First-principles data

[HSE06 on r2SCAN geometries] AlSb (F-43m), Cu on Al's site at the Al core of the 30° Shockley partial, Burgers vector 1/6⟨112⟩, line along ⟨110⟩, glide plane (111), core structure: glide set, with its core atoms paired along the line, one defect per 17.5 Å of line (remark: not checked against measurements): equilibrium charge state q at the dislocation core for E_F = E_VBM + E_g/2 = 0.00 e, stable q (bulk site, E_F − E_V = E_g/2) = -2 e, core-site defect level (+1/0) above bulk E_v = 0.32 eV, core-site defect level (0/-2) above bulk E_v = 1.10 eV, charge transition level ε(+1/0) in the bulk, relative to the VBM = 0.00 eV, charge transition level ε(0/-1) in the bulk, relative to the VBM = 0.20 eV
[HSE06 on r2SCAN geometries] OZn (P63mc), interstitial H at the threading screw (c-type) dislocation, screw dislocation, b = [0001], line parallel to b, lowest-energy core configuration found, 1 defect per 10.4 Å of dislocation length (remark: not checked against measurements): equilibrium charge state q at the dislocation core for E_F = E_VBM + E_g/2 = 1 e, stable q (bulk site, E_F − E_V = E_g/2) = 1 e
[r2SCAN+rVV10 on r2SCAN geometries] Ag interstitial in a-Ta2O5, E_F − E_VBM = E_g/2 (remark: not checked against measurements; a learned potential made the glass): energetically favored charge state = 1 e
[PBEsol on r2SCAN geometries] Ba interstitial in a-La2O3, E_F − E_VBM = E_g/2 (remark: not checked against measurements; a learned potential made the glass): energetically favored charge state = 2 e